Simulation summary

Compound	Case	Functional	Remark	Result
ruthenium vacancy defect in the amorphous phase of Ru$_{50}$Ta$_{50}$	averaged over sites	PBEsol on r2SCAN geometries	not checked against measurements; a learned potential made the glass; only 2 sites gave a value; sites were chosen for an easy hop of the host's atom	vacancy hopping barrier through exchange with a neighbouring Ru atom 0.66 eV
pristine (0001) facet of α-phase Al$_2$O$_3$	surface Al atom (bonded to 3 O, and to F of the adsorbate; 0.2 Å above the adsorbate-free surface's top heavy atom) beside reacted SiMe3F (split into C2H6FSi (on Al and O) and CH3 (on Al)), surface coverage 0.73 nm⁻²	PBEsol ΔSCF on r2SCAN+rVV10 geometries	its lab check passed, but had no case like this; other products may be lower	aluminum 2p3/2 core-electron binding energy shift (ΔCEBE) from the same level in the substrate 0.36 eV
amorphous Ta2O5 with 4.7 OH per nm²	reaction O-H* + MoO2Cl2 → O-MoOCl2(OH)* at a full inhibitor layer of trimethoxy(propyl)silane (bound by Si(nPr)(OMe)3 + H* → SiC5H13O2* + CH4O; 1.6 per nm²), 1.27 nm² cell, gas at 10 Pa	transition-state theory on ωB97M-V//r2SCAN+rVV10	not checked against measurements; one patch of a glass that a learned potential made; the slab has a lower form; with estimated vibrations	lg(k/s⁻¹) for the reaction starting from the adsorbed state, 400 °C 2.0
the gas-phase reaction Ru(acac)3 + H2O → Ru(OH)(acac)2 + Hacac	acac: acetylacetonato	ωB97M(2)//PBE0-D3(BJ)	not checked against measurements	reaction enthalpy at 298 K 151.8 kJ/mol